## MoGeSi (space group C2/m)
SCAN results
mean density of states in a window of roughly ±0.2 eV centred on EF: 0.087 states/eV per atom

## SrCuGe2 (space group R-3m)
MACE-MPA-0 (machine-learned potential) results
average volume per atom: 22 Å³ per atom

## Ba4Ag3AuAs2P2 (space group Imm2)
HSE06 results
remark: doubtful: it includes the strain energy of another functional's geometry
formation enthalpy: -0.9 eV/atom

## RhCu3Ag (space group Cm)
GGA-PBEsol results
mean density of states in a window of roughly ±0.4 eV centred on EF: 0.654 states/eV per atom
Hill shear modulus: 48.72 GPa
aggregate Young's modulus Y (VRH): 133.6 GPa
frequency of the highest optical mode at Γ in the computed cell: 224.9 cm^-1
energy of mixing ΔE_mix (reference states: RhCu4 and RhAg4, both in space group I4/m): 55.13 meV atom⁻¹
Voigt-Reuss-Hill Poisson ratio ν_VRH: 0.371

## Hg2WMoN4 (space group P-6m2)
HSE06 results
calculated electronic band gap: 0.0 eV

## Cd4Zn3S5Te2 (space group R3m), -1% biaxial strain in the (0001) plane
HSE06 results
calculated electronic band gap: 0.4 eV

## Sr2Pt2Sn (space group Immm)
SCAN results
calculated electronic band gap: 0.0 eV

## CuAu-I ordered InGaAs2 (space group P-4m2), +3% uniaxial strain along [001]
PET-OMat-S+D3(BJ) (machine-learned potential) results
average volume per atom: 26 Å³ per atom

## ZrTi4HfN6 (space group P3m1)
optPBE-vdW results
formation enthalpy: -1.8 eV/atom

## Li2BeSnSe4 (space group I-4)
r²SCAN results
cell length a: 5.857 Å
cell parameter along the c axis: 10.75 Å
density: 4.118 g/cc
average nearest-neighbor distance ⟨dNN⟩: 2.361 Å

## In2Ga2AlN5 (space group R3m)
LDA results
average volume per atom: 13 Å³ per atom

## AISe (AgInSe2) (space group R-3m), +1.5% biaxial strain parallel to (11-20)
LDA results
mean density of states in a window of roughly ±0.2 eV centred on EF: 0.379 states/eV per atom
mean magnitude of the group velocity on the Fermi surface: 4.580 10⁵ m/s
E_strained − E_unstrained: 3.481 meV atom⁻¹
half-trace of the in-plane stress tensor (compression negative): 1.701 GPa